First-principles data

the gas-phase dissociative ionization e⁻ + Fe(CO)3(PF3) → Fe(CO)2(PF3) + CO⁺ + 2 e⁻ by PBE0-D3(BJ)//ωB97X-D3(BJ) (remark: not checked against measurements; the double hybrid and the other functionals disagree; a ground state's spin is unsure) → thermochemical threshold E<sub>th</sub>(0 K) 15.55 eV
fluorinated anatase TiO2(101), with 5.2 terminal F and 5.2 bridging F per nm², after adsorbing 0.9 HF per nm², 1.16 nm² cell by rev-vdW-DF2//r²SCAN+rVV10 → vacuum-level shift ΔE<sub>vac</sub> from the unmodified surface, with the slab-interior potential as reference -0.04 eV
reaction Al(hfac)(CH3)* → Al(hfac)* + CH3* on Al/Cu-terminated η2-CuAl(001) (axes b < c < a), hfac: hexafluoroacetylacetonate by rev-vdW-DF2 (remark: this method puts whole depositions too far uphill) → reaction energy E<sub>rxn</sub>, non-interacting separate adsorbates 0.64 eV
amorphous Ga-Zn oxide (Ga:Zn = 1:5), O atom (bonded to 1 Ga and 3 Zn at 1.85 to 2.29 Å), defect-free, quenched sample 6 by r²SCAN with semicore states (remark: such values missed their lab check; a learned potential made the glass) → ¹⁷O NMR quadrupolar coupling parameter C_Q 3.30 MHz
acetylacetone (enol) adsorbed on GaAs(110), with one OH on each top Ga and one H on each top As, 0.74 intact molecules per nm² by r²SCAN+rVV10 (remark: the surface is metastable, as it has a lower form) → shortest H···O hydrogen-bond distance (surface O-H donor) 1.89 Å, maximum change in O–H bond length upon adsorption -0.011 Å, maximum change in C–O bond length upon adsorption 0.011 Å
an Al vacancy near the interface of SiO2 on the polar faces of Al0.25Ga0.75N, 3.1 Å into the Al0.25Ga0.75N from interface 1, the metal face, (0001), of Al0.25Ga0.75N against SiO2, at a site bonded to 4 N by HSE06 hybrid DFT (remark: one site in one model; the defect moves or rebonds away from this site; not converged with the cell's size; this method missed its lab check; includes rebonding) → mass-weighted atomic displacement on charge capture or emission, ΔQ (+3/0) 12.6 amu^½ Å
ZrSiO<sub>4</sub> in No. 141, yttrium incorporated on the zirconium sublattice, charge +1, spin 1, about C1 symmetry, nucleus: Zr with 8 O at 2.06 to 2.31 Å, 7.08 Å from the atom with the most spin by PBEsol on HSE06 geometries (remark: the isotropic part lacks core polarization) → ⁹¹Zr dipolar hyperfine term T (A∥ = a<sub>iso</sub> + 2T) 0.19 MHz
polar Pca2₁ phase of HfO<sub>2</sub> with 6.25 cat.% Sc and H on 3.12% of anion sites, fully relaxed Hf<sub>30</sub>Sc<sub>2</sub>O<sub>62</sub>H<sub>2</sub> supercell, one special quasi-random structure by DFT-LDA (remark: not checked against measurements) → polycrystalline bulk modulus in the Hill approximation 232 GPa, Hill average of the shear modulus, μ<sub>H</sub> 115 GPa
ordered Hf<sub>0.5</sub>Zr<sub>0.5</sub>O<sub>2</sub> in No. 7, lanthanum incorporated on the hafnium sublattice neighboring tungsten incorporated on the hafnium sublattice, polar orthorhombic phase, Hf and Zr in alternate (001) planes, charge -2, spin 3/2, about C1 symmetry, nucleus: O with 1 Hf at 2.01 Å and 2 Zr at 2.02 to 2.15 Å, 2.91 Å from the atom with the most spin by PBEsol on HSE06 geometries → ¹⁷O Fermi contact term -6.59 MHz, anisotropic part b of the ¹⁷O hyperfine interaction (A∥ = a<sub>iso</sub> + 2b) -0.72 MHz, ¹⁷O C<sub>Q</sub> -0.98 MHz, Voronoi atomic spin population ρ 0.029 electrons
CCHCHCHC adsorbed on Ru/Si-terminated CsCl-type RuSi(110) precovered with 14.4 Si per nm², 0.97 nm² cell by rev-vdW-DF2 (remark: this method missed its lab check on clean surfaces; the surface itself rearranges) → formation energy with CH<sub>4</sub>(g) and H<sub>2</sub>(g) as reference states 5.57 eV, ΔΔE_ads vs. clean surface (positive = weaker binding) -0.92 eV
Rh_i in amorphous Si<sub>4</sub>O<sub>5</sub>N<sub>2</sub>, total cell charge +2, mean over cells of the lowest-energy site by r2SCAN meta-GGA (remark: this method missed its lab check; a learned potential made the glass) → nearest-neighbour distance from Rh 1.93 Å
vacuum-separated Hf<sub>0.5</sub>Zr<sub>0.5</sub>O<sub>2</sub> (001) slab containing 6 cation layers and constructed from the monoclinic structure (space group P21/c), Hf–Zr plane-alternated film, 2×1 periodicity, bare, 1 Mg_Hf and 1 V_O per cell of area 53 Å², dopants in the surface cation layer on the lower-vacuum-level side of the undoped film by r²SCAN+rVV10 (remark: this method missed its lab check) → magnesium segregation energy relative to the mid-slab position, negative values favorable -1.490 eV per Mg